Calculated properties

crystal & symmetry & case & expt. & method & remark & result \\
\hline
tetragonal Na4H8InBO8Cl2 & #115 & - & - & mBEEF & - & average volume per atom 11.6 Å3/atom \\
tetragonal NbW3Si8 & #123 & - & - & DFT (LDA) & - & D(E) averaged from about 0.4 eV below to about 0.4 eV above E_F 0.204 states/eV per atom \\
monoclinic AgTeSe4(110) surface & #13 & 7.9 Å thick layer & - & optPBE-vdW & - & D(E) averaged from about 0.2 eV below to about 0.2 eV above E_F 0.449 states/eV per atom \\
tetragonal Cs4TeHI(100) surface & #107 & 11.3 Å thick layer & - & DFT-HSE06 & - & computed minimum vertical band gap 2.053 eV \\
trigonal Ba3NiSb2O9 & #164 & neutral Ba vacancy (VBa) (site 1 of 2), periodic cell with 30 atoms & - & DFT-r2SCAN & - & mean outward displacement of first-shell atoms from the defect site 0.049 angstrom; largest displacement of a host atom 0.197 angstrom \\
cubic YScInAl(110) surface & #216 & 5.0 Å thick layer & - & r2SCAN+SOC & - & computed band gap 0.00 eV \\
monoclinic ordered In0.625Ga0.375Se & #6 & neutral Se vacancy (VSe) (site 8 of 8), periodic cell with 32 atoms & - & rVV10 & - & computed largest spacing between adjacent energy levels near the Fermi level 0.213 eV; computed energy separation between the highest filled and lowest empty states 0.213 eV \\
rhombohedral FePtPdNi(11-20) surface & #160 & 5.3 Å thick layer & - & DFT-HSE06 & - & WF 4.44 eV \\
Ba2Mn2As2O & C2/m & S substituting for O, 1 in 4 & - & DFT-r2SCAN & - & a 12.22 angstrom; b-axis length 4.231 angstrom; c lattice constant 7.602 angstrom; ⟨d⟩ from the doped site to its 2 NNs 2.344 angstrom; per-atom volume change ΔV/V_0 3.246 % \\
tetragonal Cs2GeBrCl4I & #107 & - & - & DFT (LDA) & - & hole conductivity effective mass (directional harmonic mean) 1.088 m₀ \\
tetragonal Mg4La5Ag & #123 & neutral Mg antisite on the Ag site (MgAg), pure-element reservoirs, 40-atom supercell & - & PET-OMat-S (machine-learned potential) & - & E_f 0.44 eV \\
monoclinic As2SSe2 & #12 & I dopant on a Se site (ISe) (3-fold site), sublattice concentration 1/12 & undoped As2SSe2 (amorphous): optical gap = 1.62 eV (298 K, photon energy where absorption coefficient is about 8 cm-1, optical transmission) & rVV10 & - & computed largest spacing between adjacent energy levels near the Fermi level 0.268 eV; computed energy separation between the highest filled and lowest empty states 0.000 eV \\
trigonal MgYPt2Si2(11-20) surface & #164 & 4.2 Å thick layer & - & DFT-HSE06 & doubtful: it includes the strain energy of another functional's geometry & surface formation energy 1.42 J/m^2 \\
trigonal Sc3NiGa3Si2 & #157 & neutral Ni antisite on the Si site (NiSi), periodic cell with 27 atoms & - & TM & - & D(E) averaged from about 0.4 eV below to about 0.4 eV above E_F 0.402 states/eV per atom \\
L12 TaCo3 & Pm-3m & - & - & DFT (LDA) & - & D(E) averaged from about 0.4 eV below to about 0.4 eV above E_F 1.128 states/eV per atom \\
monoclinic K3NaAu2Bi2 & #6 & - & - & DFT-PBEsol & doubtful & mean high-frequency relative permittivity 11.18; isotropically averaged refractive index n(λ → ∞) 3.344 \\